DFT results

According to PBEsol, hexagonal LiAlSi in P6<sub>3</sub>mc (wavelength: 250, thickness: 10) has a share of sunlight that a flat surface absorbs of 47 %, a transmittance of daylight through a film 10 nm thick of 9 %, a width of the hyperbolic range of photon energy of 0.00 eV and a contrast of the reflectance between polarisations at 250 nm of 4 points.
According to r2SCAN, Reuss's bound at 300 K, cubic InSn<sub>7</sub> in P-43m has a Reuss bulk modulus at 300 K by r2SCAN of 39.8 GPa.
According to PBEsol, trigonal NbNiP<sub>8</sub> in P-31c has a volume of 14.8 Å³ per atom.
According to r2SCAN, cubic Sc<sub>4</sub>Rh<sub>7</sub>Ge<sub>6</sub> in Im-3m has a volume of 15.8 Å³ per atom.
At the r2SCAN with independent particles and HSE06's gap, where absorption reaches 1 per μm level, NaMg4GaP4 in C2/m (gap: HSE06, wavelength: 589, thickness: 500) (remark: 0.89 eV above the gap) shows a photon energy at which absorption reaches 1 per μm of 2.40 eV.
According to r2SCAN, monoclinic Ba<sub>3</sub>InN in C2/m has a largest atomic moment of 0.54 μB, a magnetisation of 0.00 T, a size of the spin polarisation at Fermi level of 0.0 % and a lead of parallel spins over the best other order of -109 meV per magnetic atom.
According to r2SCAN+rVV10, cubic Cs<sub>2</sub>BeMnCl<sub>6</sub> in Fm-3m has a largest atomic moment of 4.46 μB, a magnetisation of 0.00 T and a lead of parallel spins over the best other order of -7 meV per magnetic atom.
According to vdW-DF-cx, orthorhombic BaHgSe<sub>2</sub> in Cmc2<sub>1</sub> has a density of 6.88 g/cm³ and an energy above competing phases of 17 meV/atom.
According to a calculation of effective masses (r2SCAN on HSE06's structure, without spin-orbit coupling), rhombohedral SrGa<sub>2</sub>SnO<sub>6</sub> in R-3 has a hole mass in the lightest direction of 2.88 mₑ, a hole mass in the heaviest direction of 24.48 mₑ, a holes' distance to the next band at their edge of 0.11 eV, an electrons' least distance to the next band, among the states near their edge of 3.31 eV and a holes' least distance to the next band, among the states near their edge of 0.00 eV.
At the r2SCAN level, hexagonal BaTlSn<sub>4</sub> in P6/mmm shows a width of the hyperbolic range of photon energy of 0.00 eV, a chroma C* of 1, a lightness L* of 85, a redness a* of 0.00, a yellowness b* of -1 and a least plasma energy over polarisations of 3.85 eV.
According to a switching path (energies and Berry phases in r2SCAN+rVV10), orthorhombic MnSn<sub>2</sub>F<sub>6</sub> in Fmm2 has an ideal switching field of 11.1 MV/cm.
At the r2SCAN level, monoclinic AgP<sub>8</sub>I in Pc (remark: or more) shows a hole mass in the heaviest direction of 50 mₑ.